DFT results

## Mg2HgZnTe4 (Pmm2), -0.8% isotropic strain within the (100) plane
r²SCAN results
remark: without LO-TO splitting
top optical phonon: 264 cm-1

## Sc2InAlN4 (P2/m)
r²SCAN results
lowest optical phonon at the zone centre (negative if imaginary): 144.2 cm⁻¹
mean lattice thermal conductivity at 300 K: 5.919 W/(m K)
mean lattice thermal conductivity at 300 K with a single isotope of each element: 5.921 W/(m K)

## K2Li4AsSb (Pmm2)
PET-MAD-S 1.6 (machine-learned potential) results
volume: 25.1 Å³/atom

## Mg3Ag2In (P4/mmm)
MACE-MPA-0 (machine-learned potential) results
bulk modulus: 48 GPa